Computed values

1. amorphous InGaZnO4 cooled from the melt at 270 K/ps, O atom (neighbours Zn at 1.98 Å (which has 4 O), Zn at 1.99 Å (5 O), In at 2.04 Å (4 O), Zn at 2.18 Å (4 O); 3.21 Å from the defect) at an O vacancy (charge +2; the missing O was bonded to 2 In and 1 Ga; nearest metals Ga at 1.9 Å, In at 2.4 Å, In at 2.6 Å, Ga at 3.5 Å and Ga at 3.5 Å): r²SCAN (remark: such values missed their lab check; a learned potential made the glass) oxygen-17 quadrupolar coupling C_Q -3.80 MHz, EFG asymmetry parameter η 0.73